Simulation summary

When O₄STi (Pnma) is calculated with r2SCAN+U+rVV10, the magnetic moment is 0.00 μB per atom.
We ran r²SCAN on K₃Mo₂Nb₂O₁₂Sr (C2/c) and found that its magnetic moment is 0.00 μB per atom.
We ran r2SCAN+rVV10 on the indium aluminum niobium telluride InAlNbTe₅ (P1̄) (remark: the magnetic order is undecided) and found that its magnetic moment is 0.06 μB per atom.
We ran r²SCAN on the magnesium tantalum oxide MgTaO₃ (R32) and found that its magnetic moment is 0.00 μB per atom.
When Cd₃O₅Te (P3₁21) is calculated with r2SCAN+rVV10, the magnetic moment is 0.00 μB per atom.
When the platinum gold chromium oxide PtAu₂CrO₆ (Pn3̄) is calculated with r2SCAN+U (remark: the magnetic order is undecided), the magnetic moment is 0.00 μB per atom.
When Ta3Ir3Bi2 (P21/m) is calculated with r2SCAN+rVV10, the magnetic moment is 0.00 μB per atom.
When Co₄RhPt₃ intermetallic (P4/mmm) is calculated with r²SCAN, the magnetic moment is 1.31 μB per atom.
When the nickel iridium sulfide Ni₂Ir₂S₅ (P2/c) is calculated with r2SCAN+rVV10, the magnetic moment is 0.00 μB per atom.
We ran r²SCAN on La2RhSe (P63/mmc) (remark: the magnetic order is undecided) and found that its magnetic moment is 0.06 μB per atom.
When Al4Si2C5 (R-3m) is calculated with r2SCAN+rVV10, the magnetic moment is 0.00 μB per atom.
When BiGa3O6 (P63/mmc) is calculated with r2SCAN+rVV10, the magnetic moment is 0.00 μB per atom.
We ran r2SCAN+U on HgNi₃O₈Sb (R3̄m) (remark: the magnetic order is undecided) and found that its magnetic moment is 0.08 μB per atom.
When the lithium aluminum tantalum fluoride Li₆Al₃TaF₂₀ (Cmm2) is calculated with r²SCAN, the magnetic moment is 0.00 μB per atom.
We ran r²SCAN on the scandium rhodium boride Sc₃RhB₂ (Cm) (remark: the magnetic order is undecided) and found that its magnetic moment is 0.12 μB per atom.
We ran r²SCAN on LiMg₂VNi₂ intermetallic (I4₁/amd) and found that its magnetic moment is 0.10 μB per atom.
We ran r2SCAN+U on Cr16O23 (C2) and found that its magnetic moment is 0.00 μB per atom.
We ran r2SCAN+U on the potassium copper oxide KCuO₂ (Fd3̄m) and found that its magnetic moment is 0.50 μB per atom.
We ran r²SCAN on the manganese iron oxide Mn₂Fe₂O₇ (Fd3̄m) and found that its magnetic moment is 0.36 μB per atom.
When Ag₂AlBO₄ (P4₂/nnm) is calculated with r²SCAN, the magnetic moment is 0.00 μB per atom.
We ran r²SCAN on Hf3BN5 (P4/ncc) and found that its magnetic moment is 0.00 μB per atom.
When the magnesium scandium telluride Mg₃Sc₂Te₆ (Cm) is calculated with r2SCAN+rVV10, the magnetic moment is 0.00 μB per atom.
When zincblende AsFe is calculated with r²SCAN, the magnetic moment is 0.00 μB per atom.
When the aluminum niobium oxide AlNb₃O₆ (R3m) is calculated with r²SCAN (remark: the magnetic order is undecided), the magnetic moment is 0.04 μB per atom.